Computed values

* TiN(111), with a full layer of O in the places of the next N, and H on one O in three, carrying the product of O-H* + RuO4 → O* and (RuO4·H)*, reaction RuO3(OH)* + H2 → (RuO3(OH)·H2)* (with its H-H bond parted), 0.93 nm² cell: optB88-vdW//r2SCAN+rVV10 (remark: not checked against measurements; a structure isn't fully relaxed; other bonds change too; the path runs on past a lower product; the reference surface relaxed to a lower form) ΔE_rxn (separated reactants → adsorbed products, surface annealed) -1.14 eV
* otherwise uncovered silicon (001) surface with 2×1 periodicity, reaction SiH2Cl* → SiH2* + Cl* (decomposition of an adsorbed fragment; the group's Cl moves to a surface Si atom that is three or more bonds from its site, and its Si atom bonds to a surface Si atom that is two bonds from its site) at the two atoms of one dimer (Ge-SiH2Cl and Ge-Cl), periodic surface cell, 2.36 nm²: RPBE//r2SCAN+rVV10 (remark: not checked against measurements; a state with two lone dangling bonds may have a lower, spin-polarized form) E_rxn -0.31 eV
* reaction chain-C6* → CCCCC* + C* on Si-terminated tetragonal WSi2(112), chain-C6: a chain of bare carbon atoms: rev-vdW-DF2 (remark: not checked against measurements; the surface itself rearranges) ΔE_rxn (species adsorbed separately) 0.66 eV
* scission of surface-bound Al(CH₃)₃ into surface-bound Al(CH₃)₂ and CH₃ on Ni(111): RPBE//rev-vdW-DF2 (remark: this method puts whole depositions too far uphill) ΔE_rxn (species adsorbed separately) -0.39 eV
* CHC* → CH* + C* on Mo(110): rev-vdW-DF2 (remark: not checked against measurements) ΔE_rxn (species adsorbed separately) 0.00 eV
* reaction Ru(CH2CHCHCH2)(PhEt)* + O* → Ru(cyclo[C(CHCH3)CHCHCHCHCH])(CH2CHCHCH2)* + OH* on Ru(0001), PhEt: ethylbenzene: rev-vdW-DF2 (remark: this method puts whole depositions too far uphill) ΔE_rxn (species adsorbed separately) -0.49 eV
* fragmentation of adsorbed CH₃OH into CH₃ and OH adspecies on Si-terminated NbSi₂(101̄2): RPBE//rev-vdW-DF2 (remark: not checked against measurements) ΔE_rxn (species adsorbed separately) -1.70 eV
* elementary step Al(CH₃CH(CH₂)CH₃)Cl₂* ⟶ AlCl₂* + CH₃CH(CH₂)CH₃* on Al/Ir-terminated IrAl(110): rev-vdW-DF2 (remark: this method puts whole depositions too far uphill) ΔE_rxn (species adsorbed separately) -0.21 eV
* elementary step cyclo-CH(SiH)CHCHCHCH* → (Cp)* + SiH* on the Si termination of PtSi(011) (cell axes b < a < c): r2SCAN+rVV10//rev-vdW-DF2 (remark: not checked against measurements) ΔE_rxn (species adsorbed separately) 0.42 eV
* the reaction CF3C(O)CC(CF)O* → CF2C(O)CC(CF)O* + F* on Cu(111): optB88-vdW//rev-vdW-DF2 (remark: not checked against measurements) ΔE_rxn (species adsorbed separately) 0.51 eV
* (111) surface of aluminum carrying 3.6 H per nm² on the terrace, etch step *AlH2 + *H → AlH3(g) (the Al is an adatom, and takes H from the terrace), 1.10 nm^2 surface supercell: rev-vdW-DF2//r2SCAN+rVV10 (remark: not checked against measurements) net reaction energy after product desorption 0.64 eV, ΔE to the adsorbed final state, prior to desorption -0.44 eV, desorption energy (E_des) of the gas-phase product 1.08 eV, ΔE_rxn with the product adsorbed in its lowest-energy form found -0.53 eV, desorption energy of the gaseous product from its lowest adsorbed form found 1.17 eV
* the reaction cyclo[C(CH3)(NCH3)N(CH3)SiH]* → cyclo[C(CH3)(NCH3)N(CH3)Si]* + H* on Ir(111): rev-vdW-DF2 (remark: not checked against measurements; a bond is so stretched that an adsorbate may be little more than its pieces) ΔE_rxn (species adsorbed separately) -0.71 eV